{"compound": "hexagonal ErGdH2I4", "space_group": "P-6m2", "method": "HSE", "remark": "4f levels left out", "calculated minimum direct band gap [eV]": 3.82}
{"compound": "orthorhombic CrMo6Nb", "space_group": "Amm2", "method": "r²SCAN", "elastic constant C11 [GPa]": 385, "elastic constant C12 [GPa]": 205, "elastic constant C13 [GPa]": 139, "elastic constant C22 [GPa]": 391, "elastic constant C23 [GPa]": 136, "elastic constant C33 [GPa]": 454}